Simulation summary

When monoclinic ordered Ta$_{0.5}$Nb$_{0.5}$As$_2$ [Cm, No. 8] (uniaxial ε_[001] = +3%, ε$_⊥$ = 0) is calculated with r²SCAN, the energy relative to the unstrained cell is 13.28 meV/atom and the uniaxial stress, positive in tension is 7.557 GPa.
When monoclinic elemental silicon (Si) [C2/m, No. 12] ((001) in-plane biaxial strain of +3%) is calculated with r²SCAN, the energy relative to the unstrained cell is 19.39 meV/atom and the mean in-plane stress, positive in tension is 4.791 GPa.
When SnGe4Se4Te [R3m] (-0.75% biaxial strain in the (0001) plane) is calculated with SevenNet-l3i5 (machine-learned potential), the energy relative to the unstrained cell is 0.554 meV/atom and the mean in-plane stress, positive in tension is -0.459 GPa.
We ran GGA-PBEsol on Sr2AlNbO6 [Fm-3m] (+1% biaxial strain in the (111) plane) and found that its energy relative to the unstrained cell is 2.518 meV/atom and its mean in-plane stress, positive in tension is 3.700 GPa.